DFT results

compound; space group; method; volume [Å³/atom]
SrHgS2; R-3m; DFT (r2SCAN); 33.9